Simulation summary

crystal, symmetry, method, effective mass of electrons [m_0]
NbTeSeI2, C2/m, r2SCAN+rVV10, 0.68